Calculations on the reaction Si-N + H2 → Si-H + H-N of one molecule with one Si-N bond in a-Hf2Si2O5N2 (at one 1.68 Å bond picked as typical, with the attacked Si bonded to 2 O and 2 N, and the leaving N to 2 Si and 1 Hf at angles of 126° and 134° to the bond) with r2SCAN on r2SCAN+rVV10 geometries (remark: barely checked against measurements; a learned potential made the glass; probably about 0.2 eV too low, to judge by coupled cluster on molecules; the search is unsure in glasses with a metal; the attacked bond doesn't fully break; a higher saddle may lie on the way) yield a transition-state energy relative to the gas-phase molecule and pristine glass of 2.84 eV and an activation energy Ea from the lowest-energy pre-reaction state at the bond of 1.80 eV. Calculations on N on O's site next to a vacancy of O in bixbyite In2O3 (space group Ia-3) (net spin 1 μB at charge +2 and 0 μB at charge +1, in a metastable form at charge +2) with HISS (remark: one charge is never the lowest (negative U); the host also self-traps holes; such values missed their lab check) yield a classical (Franck-Condon) emission energy for radiative hole capture at charge +1 of 0.38 eV and a Franck-Condon photoionization energy for hole release from charge +2 of 2.83 eV. With HISS, we obtain for a vacancy on the oxygen sublattice in rutile tin(IV) oxide (total magnetic moment 1 μB for q = +1 and 0 μB for q = 0) (remark: such values missed their lab check) an E_opt (vertical), electron photoionization to the conduction band from charge 0 of 1.89 eV and a classical (Franck-Condon) emission energy for radiative hole capture at charge 0 of 2.16 eV. With rev-vdW-DF2, we obtain for AlF2 adsorbed on Al-terminated Al3Ta(110) precovered with 8.6 C per nm² (in-plane cell area 1.4 nm²) (remark: the surface itself rearranges; the layer rearranges into a lower form than its reference; the layer has a lower arrangement that the search missed; may include a further rebuilding of the surface) a shortest adsorbate-surface Al-Al bond length of 2.68 angstrom, a minimum bond length from adsorbed-species aluminum to surface tantalum of 2.68 angstrom, a minimum bond length from adsorbed-species fluorine to surface aluminum of 1.86 angstrom and a d_Al–F of the adsorbed species of 1.87 angstrom. Calculations on a substitutional aluminum impurity neighboring a substitutional magnesium impurity in diamond (carbon) (charge 0, spin 1/2, about Cs symmetry, nucleus: Al with 6 C at 1.88 to 2.26 Å and 1 Mg at 2.16 Å, part of the defect, 1.93 Å from the atom with the most spin) with DD-PBE0 on HSE06 geometries yield a ²⁷Al nuclear quadrupole coupling constant (NQCC) of -8.07 MHz and a local spin population from Voronoi analysis of 0.036 electrons. With r2SCAN+rVV10, we obtain for the reaction O-H* + In(acac)3 → O-In(acac)2* + Hacac (first ligand exchange) on hydroxylated α-Al2O3(0001) with 15.3 bridging OH per nm² (in-plane supercell area of 1.37 nm²) a highest occupied level of the slab relative to the vacuum level before the reaction of -5.57 eV, a vacuum-referenced LUMO level of the slab prior to the reaction of -0.60 eV, a vacuum-referenced highest occupied level of the reacted slab once any volatile product has desorbed of -5.33 eV and a post-reaction slab LUMO (vs. vacuum, any volatile product removed) of -2.06 eV. Calculations on the reaction Ir(EtCp)(cod)* → Ir(cyclo[CCH2CH2CHCHCH2CH2CH])(EtCp)* + H* on Ir(211) precovered with 1.1 (EtCp) per nm² (1.82 nm² cell, cod: 1,5-cyclooctadiene) with harmonic transition-state theory on r2SCAN+rVV10//rev-vdW-DF2 (remark: the same calculation in rev-vdW-DF2 missed its lab check on clean surfaces' barriers; the layer rearranges into a higher form than its reference, and a lower one may exist; an adsorbate's ring lies on the surface, and has nearly left its metal; the barrier may be far too high, as the path may not begin at the reactant's lowest pose; the search may have missed a lower arrangement of the layer; may be too fast, as any rise to the separated fragments isn't counted) yield a log10 k_fwd (s⁻¹) at 200 °C of 5.6, a log10 k_fwd (s⁻¹) at 300 °C of 6.9 and a log10 k_fwd (s⁻¹) at 400 °C of 7.8. With r²SCAN, we obtain for an In atom (bonded to 5 O; 3.73 Å from the defect) at an O vacancy holding one H (charge +1; as H on metal; the missing O was bonded to 2 In, 1 Ga and 1 Zn; nearest metals Ga at 2.1 Å, In at 2.2 Å, Zn at 2.3 Å, In at 2.9 Å and Ga at 3.5 Å) in amorphous In-Ga-Zn oxide (In:Ga:Zn = 2:3:1) (remark: not checked against measurements; a learned potential made the glass; without the cell's charged background, about 0.2 eV higher per unit of positive charge; with the core hole its sign may differ) an In 1s BE shift (initial state only) vs. mean In BE of the defect-free film of -0.04 eV and a change in the atom's initial-state In 1s binding energy on introducing the defect of 0.04 eV. Calculations on the breakup of surface-bound HCOOH into adsorbed HCO and OH fragments on the (0001) face of ruthenium already carrying 2.9 PF3 per square nanometer (in-plane cell area 1.02 nm²) with RPBE//rev-vdW-DF2 yield an activation energy from the adsorbed reactant of 0.79 eV, a reverse Ea relative to isolated adsorbed products of 0.70 eV and a TS energy shift, covered minus clean surface, gas-referenced of 0.21 eV. Calculations on a lithium-for-magnesium substitution neighboring a vacancy on the oxygen sublattice in magnesium monoxide (MgO) (charge 0, spin 1/2, about C4v symmetry, nucleus: Mg with 5 O at 2.03 to 2.09 Å, with the most spin) with r2SCAN on HSE06 geometries yield a ²⁵Mg quadrupolar coupling constant CQ of 4.74 MHz and a local spin population from Voronoi analysis of 0.151 electrons. Calculations on hexagonal La2O3(0001), originally bare, after O-to-Cl substitution of 3.3 O per nm² at 2 Cl per replaced O (surface area of 1.20 nm² per cell) with rev-vdW-DF2//r2SCAN+rVV10 (remark: a rebuilt layer, which a real surface needn't reach) yield a surface-modification-induced change in vacuum level relative to the electrostatic potential at the slab center of 1.54 eV. Calculations on the reaction Ta-N + H2S → Ta-SH + H-N of one molecule with one Ta-N bond in a-Ta3N5 (at one 2.01 Å bond picked for a low transition state and as typical, with the attacked Ta bonded to 5 N, and the leaving N to 3 Ta at angles of 101° and 141° to the bond) with r2SCAN+rVV10 (remark: a learned potential made the glass) yield a calculated Γ-point band gap of the cell before the molecule is introduced of 1.68 eV.